DFT results

Within r²SCAN+SOC, Ti2Si2O7 (C2/m) (+2.25% uniaxial strain along [010]) is found to have a net spin moment of 0.18 Bohr magnetons per atom.
Er1 O2 Pd1 (R-3m, No. 166) was studied in SevenNet-0 (machine-learned potential), where its min. optical phonon freq. at Γ (imag. as negative) equals 91.46 1/cm.